At the r²SCAN+rVV10 level, the band of the Si-O stretch of OH bonded to Si (mixed with the motion of the slab's own bonds; the higher in wavenumber of 2 such; 2 modes per cell) at the reacting site after the step O-H* + SiMe3(NC4H8) → O-SiMe2(NC4H8)* + CH4 on α-cristobalite SiO2(101) with 4.9 single silanols per nm² (1.6 nm² cell) (remark: the product may have lower forms) shows a mean length of the bonds involved in the stretch of 1.619 angstrom, a k<sub>∥</sub> (Cartesian, interatomic, along the bond) of 27.0 eV/Å² and a share of the assigned vibration in the band of 59 %.